According to r²SCAN, the Be-C pair (BeAl–CN) in wurtzite AlN (C1-symmetric defect with net charge +4) has a mean C–N distance over 2 neighbors of the defect C atom in a 72-site cell with one k-point of 1.400 angstrom, a mean Be–N distance over 2 neighbors of the defect Be atom in a 72-site cell with one k-point of 1.677 angstrom and a total spin moment m_spin of 0 μ_B.